DFT results

Compound  Symmetry  System  Functional  Calculated largest energy gap near the Fermi level [eV]  Calculated energy gap between occupied and unoccupied states [eV]
CdZn5S6  Cm, No. 8  neutral sulfur vacancy (site 2 of 6), 24-atom cell  SCAN  2.082  2.082